DFT results

SnCdSeTe (Pm), on the lattice of SnZnSeTe | DFT-HSE06 (remark: doubtful) | computed E_g^dir 0.920 eV
Ga2BP3 (P3m1, No. 156), biaxially strained by -0.75% in the (0001) plane | DFT-HSE06 | computed E_g^dir 1.787 eV